Computed values

Within harmonic transition-state theory on rev-vdW-DF2, the reaction H2O* → OH* + H* on Si-terminated CoSi2(111) precovered with 10.8 O per nm² (1.12 nm² cell) (remark: this method missed its lab check on clean surfaces' barriers; the layer has a lower arrangement that the search missed; the barrier may be too high, as the path starts above the reactants' lowest state; the surface itself rearranges; counts from the reactant's rearranged layer; the top may be too high, as its layer is in a higher form than the reactant's; may include a further rebuilding of the surface; may be too fast, as any rise to the separated fragments isn't counted) is found to have a log10 of the reaction probability per collision from the gas (300 °C, if the layer doesn't block it) of -9.9. V_O+NH near the interface of amorphous HfO2 on amorphous InGaZn4O7 (0.6 Å from interface 1 on the amorphous InGaZn4O7 side) was studied in DFT-r2SCAN (remark: one site in one model; not checked against measurements), where its binding energy (positive if bound) relative to a free NH radical (charge +1 before and after) equals 3.96 eV and its binding energy (positive if bound) relative to a free NH radical (charge 0 before and after) equals 5.57 eV. gaseous ClO2⁻ (singlet, anion of: chlorine dioxide) was studied in ωB97X-D3(BJ), where its Hirshfeld charge on the Cl atom equals 0.09 e and its Hirshfeld charge on each O atom equals -0.54 e. the aqueous cleavage of the Si-O bond of SiF3-OSiH3 (a cluster model of SiO2) by water (helped by F⁻) (3 further explicit waters, etchant at 1 mol/L, associative path) was studied in ωB97M-V/C-PCM//B3LYP-D4 (remark: this method missed its lab check; no saddle was found, so a constrained structure stands in for it; in ωB97M-V/SMD it lies below a neighboring minimum, so is no barrier from that side), where its Gibbs energy of the first transition state relative to the separated reactants (Si-F forms, 25 °C) equals 27.6 kJ/mol.